DFT results

zinc-blende GeSi, Mg atom occupying a Ge lattice site, ordered structure, -2 charge state, electron-phonon scattering neglected / r²SCAN + T-matrix and Boltzmann transport (remark: this method missed its lab check on dopants that give free carriers; the change in the bonds probably reaches beyond the atoms calculated; the real, disordered material conducts heat much less well) / lattice thermal conductivity at 300 K (1e17 defects/cm³) 127 W/(m K) / lattice thermal conductivity at 300 K (1e18 defects/cm³) 124 W/(m K) / lattice thermal conductivity at 300 K (1e19 defects/cm³) 103 W/(m K) / lattice thermal conductivity at 300 K (1e20 defects/cm³) 52.0 W/(m K) / lattice thermal conductivity at 300 K (1e21 defects/cm³) 18.0 W/(m K)
silicon nitride Si-N scission by HF2⁻ with NH4⁺ (aqueous, cluster model Si(OH)3-N(SiH3)2), explicit solvation by 3 extra waters, 1 molar etchant in preassociated form, associative channel, distinct from the lowest channel identified / LC-ωPBE-D3(BJ)/SMD//B3LYP-D4 (remark: this method missed its lab check; ωB97M-V's Si-N barriers are far below those from measured etch rates) / Gibbs energy barrier at 25 °C (largest rise from the reactants or any minimum reached first) 74.9 kJ/mol
orthorhombic antipolar polymorph of Hf0.5Zr0.5O2 with Pbca symmetry, in-plane lattice fixed to the polar phase's (111) plane at -1% biaxial strain, most stable orientation of this phase, one Hf16Zr16O64 special quasirandom structure / r²SCAN+rVV10 / effective coordination number of Hf 6.9 / mean bond length of Hf 2.130 Å / effective coordination number of Zr 6.8 / mean bond length of Zr 2.142 Å / effective coordination number of O 3.5 / mean bond length of O 2.134 Å
dried a-SiO2 with strained, exposed Si atoms and 1.4 free OH groups per nm², F atom (in C4F6; bonded to C; F-C 1.36 Å; one of 4 alike) of reacted hexafluorobutadiene (inserted into a surface Si-O bond), at a coverage of 0.69/nm² / r²SCAN on r²SCAN+rVV10 geometries (remark: one small patch, and a learned potential made the glass; the surface is metastable, as it has a lower form; other products may be lower) / Bader charge of F (ground state) -0.67 e / Bader charge of F (with the core hole, counting its charge) 0.06 e / adsorbate's gain of Bader electrons with the core hole (which overstates the charge transfer) 0.20 / range of the initial-state F 1s shifts over the like atoms (highest less lowest) 0.56 eV
gas-phase reaction GeBr4 → GeBr3 + Br / PBE0-D3(BJ) / bond dissociation enthalpy at 298 K 291.0 kJ/mol / reaction entropy at 298 K and 1 bar 154 J/(mol K)
Ru(0001), with a quarter layer of O in hcp hollows (2×2), surface Ru atom (bonded to H, O and 9 Ru; 1.1 Å below the adsorbate-free surface's top heavy atom; one of 4 alike) beside the adsorbed product of the step H2 → H* + H* (H2 dissociates at a bond to H), coverage 0.99 per nm² / r²SCAN on r²SCAN+rVV10 geometries (remark: the product may have lower forms) / Bader charge of Ru (ground state) 0.28 e / Bader charge of Ru (with the core hole, counting its charge) -0.04 e
fluorinated monoclinic HfO2(001) with 7.6 × 10¹⁴ bridging F atoms/cm² / r²SCAN on r²SCAN+rVV10 geometries (remark: one of several forms of this termination; the surface is metastable, as it has a lower form) / electronic dielectric constant (in the middle of a thin slab, along its normal) 4.3
TaN (P-62m), F migration by the interstitial mechanism, on the way F takes a site of N and pushes that atom out, in the slowest direction, within the (001) plane / r²SCAN + harmonic transition-state theory (remark: not checked against measurements; a lower path may have been missed) / log10 of the diffusivity in m²/s (100 °C) -67.4 / log10 of the diffusivity in m²/s (400 °C) -40.1 / log10 of the diffusivity in m²/s (800 °C) -27.5 / activation energy of diffusion (Arrhenius slope at 400 °C) 4.52 eV / log10 of the diffusion prefactor D0 in m²/s (400 °C) -6.2
bimolecular gas-phase exchange BCl3 + Si2H6 → BHCl2 + SiH3SiH2Cl / transition-state theory with Eckart tunneling on r²SCAN-D4//ωB97X-D3(BJ) (remark: not checked against measurements) / log10 of the rate constant in cm³ molecule⁻¹ s⁻¹ (100 °C, high-pressure limit) -27.2 / log10 of the rate constant in cm³ molecule⁻¹ s⁻¹ (200 °C, high-pressure limit) -24.4 / log10 of the rate constant in cm³ molecule⁻¹ s⁻¹ (300 °C, high-pressure limit) -22.5 / log10 of the rate constant in cm³ molecule⁻¹ s⁻¹ (400 °C, high-pressure limit) -21.2
isolated neutral Al–Sn diatomic system, most stable electronic state found, plus sign indicates excess positive charge on the Sn side / scalar-relativistic r²SCAN / dipole moment (0.2 Å apart) -1.28 D / dipole moment (0.25 Å apart) -2.23 D / dipole moment (0.3 Å apart) -0.88 D / dipole moment (0.35 Å apart) -0.61 D / dipole moment (0.45 Å apart) -1.82 D / dipole moment (0.5 Å apart) -1.31 D
H interstitial defect in a low-density amorphous InGaZnO4 network (4.75 g cm⁻³), structure 7, 168 atoms per cell / DD-PBE0 + transition-state theory with r²SCAN prefactors (remark: a learned potential made the glass; the activation energy is too high, to judge by measurements) / log10 of the defect's diffusivity in cm²/s (charge +1, at 100 °C) -23.1 / log10 of the defect's diffusivity in cm²/s (charge +1, at 200 °C) -18.4 / log10 of the defect's diffusivity in cm²/s (charge +1, at 300 °C) -15.3 / log10 of the defect's diffusivity in cm²/s (charge +1, at 400 °C) -13.2
Cl⁻ formation from gaseous SnCl3(NH2) by electron-induced ion-pair dissociation, leaving SnCl2(NH2)⁺ / B2GP-PLYP-D3(BJ)//ωB97X-D3(BJ) (remark: not checked against measurements) / thermochemical threshold energy at 0 K 8.03 eV
TiAl3 (I4/mmm), cleavage on the (110) plane, D022 structure, cut between atomic planes 1.35 Å apart, with Al outermost on one side and Ti and Al on the other / r²SCAN+rVV10 on r²SCAN geometries (remark: not checked against measurements; r2SCAN probably overstates the clean faces' magnetism) / rigid work of separation (both faces together, unrelaxed) 4.37 J/m² / peak traction (in rigid separation, estimated at r2SCAN's peak opening) 26.5 GPa
HfSiO4 (I41/amd), As on O's site, with the pure elements as reservoirs / r²SCAN with HSE06 band edges (remark: not converged with the cell's size; not checked against measurements) / formation energy with Fermi level in mid gap 9.97 eV / most stable charge with Fermi level in mid gap 0.00 e
elementary step AlH(CH3)2Br* + TiBr3* → Ti(CH3)Br3* + AlH(CH3)Br* on the Al-terminated (110) surface of γ-TiAl / rev-vdW-DF2 (remark: this method missed its lab check; a bond is so stretched that an adsorbate may be little more than its pieces; the path may rise further; the barrier may be far too high, as the path may not begin at the reactant's lowest pose; only an estimate, as no saddle converged) / activation barrier from the separately adsorbed reactants 0.37 eV
amorphous Zn2SiO4, reaction Si-O + H2O → Si-OH + H-O of one molecule with one Si-O bond, at one 1.65 Å bond picked as typical, with the attacked Si bonded to 4 O, and the leaving O to 1 Si and 2 Zn at angles of 117° and 134° to the bond, with the molecule beside it, before it reacts / r²SCAN+rVV10 (remark: a learned potential made the glass; other bonds change too) / distance from the attacked Si to the leaving O 1.65 Å / distance from the attacked Si to the molecule's O 4.75 Å / distance from the molecule's O to the transferred H 1.04 Å / distance from the leaving O to the transferred H 3.78 Å
clean (110) surface of molybdenum, reaction Mo(PhEt)2 → Mo(PhEt)* + PhEt* (Mo(PhEt)2 = bis(ethylbenzene)molybdenum) at a full inhibitor layer of butanal (bound by butanal → C4H7O* + ½ H2; 5.9 per nm²), supercell area of 1.54 nm² / optB88-vdW//r²SCAN+rVV10 (remark: not checked against measurements; a surface atom is drawn up, over an unknown barrier; from a constrained structure, not a true saddle) / transition-state energy (relative to the separated reactants) 7.69 eV / activation barrier (from the adsorbed state) 8.56 eV / shift of the transition-state energy by the inhibitor (inhibited less uninhibited surface, each at its best site) 10.61 eV
an isolated pair of neutral Ru and La atoms, lowest electronic state found, spin-unrestricted / scalar-relativistic r²SCAN / expectation value of S² (1.4 Å apart) 0.75 / expectation value of S² (1.5 Å apart) 0.75 / expectation value of S² (1.6 Å apart) 0.75 / expectation value of S² (1.8 Å apart) 0.75 / expectation value of S² (2 Å apart) 0.75
H_i defect in amorphous In-Ga-Zn oxide, cation ratio In:Ga:Zn = 3:2:1, EF at CBM, ½H2 as reference state, 174-atom structure no. 2 / HSE06 (remark: a learned potential made the glass; the activation energy is too high, to judge by measurements) / lowest formation energy plus long-range migration barrier (charge +1) -0.05 eV
cubic Ir (Fm3̄m), bismuth replacing iridium at the pure edge (1/2)⟨110⟩ dislocation, slip vector 1/2⟨110⟩ on (111), line sense along ⟨112⟩, one defect per 9.4 Å of dislocation length / RPBE on PBEsol geometries (remark: the same calculation in r2SCAN missed its lab check in other metals) / binding energy to the dislocation (positive if they attract) 2.61 eV
amorphous In-Ga-Zn-O (In:Ga:Zn = 1:1:2), O atom (bonded to 1 In, 1 Ga and 2 Zn; 2.76 Å from the defect) at interstitial H (charge +1; as a hydroxyl; nearest metals Ga at 2.3 Å, Zn at 2.4 Å, Zn at 2.5 Å, Zn at 2.6 Å and In at 3.1 Å) / HSE06 on r²SCAN geometries (remark: such values missed their lab check; a learned potential made the glass) / quadrupole coupling C_Q of ¹⁷O 2.51 MHz
an intermediate of the gas-phase ligand exchange Cu(iPr-amd) + AlCl3 → CuCl + Al(iPr-amd)Cl2, singlet, with both the old and the new bonds; iPr-amd: N,N'-diisopropylacetamidinate / r²SCAN-D4//ωB97X-D3(BJ) (remark: not checked against measurements) / enthalpy at 298 K relative to the separated reactants -297.7 kJ/mol
gaseous TaMe4, name: tetramethyltantalum / r²SCAN-D4//ωB97X-D3(BJ) (remark: not checked against measurements; a structure keeps a stray imaginary mode) / vertical ionization energy 5.95 eV / adiabatic ionization energy 5.52 eV / vertical electron affinity 0.08 eV / adiabatic electron affinity 0.13 eV
CH3C(CH2)CH3 on Cu(111) / rev-vdW-DF2 (remark: this method missed its lab check) / adsorption energy (negative if bound) -0.52 eV / formation energy (against CH4(g) and H2(g)) 2.78 eV